First-principles data

When F on O's site in amorphous In-Ga-Zn oxide (In:Ga:Zn = 3:2:1) (at an O site originally bonded to Zn at 2.01 Å, In at 2.04 Å, In at 2.10 Å) is calculated with HSE06 (relaxed in HSE06) (remark: a learned potential made the glass; not checked against measurements; one site in one model), the trap depth Ec − Et (−/+) is -0.65 eV.

When the reaction Ru(chd)(CO)3 → Ru(chd)(CO)2* + CO* (Ru(chd)(CO)3 = tricarbonyl(1,3-cyclohexadiene)ruthenium) at a full inhibitor layer of pyridine (bound by pyridine → C5H4N* + ½ H2; 4.5 per nm²) on bare (100) face of TiN (supercell area of 1.78 nm²) is calculated with optB88-vdW//r2SCAN+rVV10 (remark: not checked against measurements; a higher saddle may lie on the way; from a constrained structure, not a true saddle; its electronic state is in doubt), the ETS − EIS, with the adsorbed state as initial state (IS) is 2.17 eV.

We ran B3LYP-D4/C-PCM on the second transition state in the aqueous cleavage of the Si-N bond of Si(OH)3-NHCH3 (a cluster model of SiCN) by HF (3 further explicit waters, etchant at 1 mol/L, associative path; at this point: Si-N breaks) and found that its distance between the central Si and the leaving N is 2.821 Å and its magnitude of the imaginary vibrational frequency is 90 cm-1.

When anatase-type TiO2 doped with 2 Ti-site Ga and 2 O-site Cl per 8 formula units (minimum-energy configuration among those examined, symmetry P21, at zero applied stress, ideal anatase axes ordered a ≤ b) is calculated with DFT-PBEsol (remark: the same calculation in r2SCAN+rVV10 missed its lab check; the anatase cell is probably only metastable), the soft-mode frequency along the a axis is 290 cm-1, the soft phonon frequency for polarization along b is 290 cm-1, the wavenumber of the soft transverse optical phonon polarised along c is 175 cm-1, the soft-mode fraction of the ionic dielectric constant along a is 0.12, the soft-mode fraction of the ionic dielectric constant along b is 0.12 and the soft-mode dielectric strength normalised to the sum over all polar phonons (E ∥ c) is 0.13.